{"compound": "VSi2", "space_group": "#180", "system": "V-rich by 0.2 at.%", "method": "PBEsol + dilute-defect thermodynamics", "remark": "the same calculation in r2SCAN missed its lab check on diffusion in compounds", "in-plane (⟂ c) effective diffusion activation energy at 300 °C, Si vacancy mechanism, including formation and migration terms [eV]": 2.10, "effective activation energy for Si interstitial-mediated diffusion in the basal plane at 300 °C (formation + migration) [eV]": 6.13}
{"compound": "ZrSi2", "space_group": "#63", "system": "Zr-rich by 0.2 at.%", "method": "r2SCAN + dilute-defect thermodynamics", "remark": "this method missed its lab check on diffusion in compounds", "Q_eff (E_f + E_m) for diffusion via Si vacancies, ∥ a, 300 °C [eV]": 1.37, "Q_eff (E_f + E_m) for diffusion via Si interstitials, ∥ a, 300 °C [eV]": 4.84}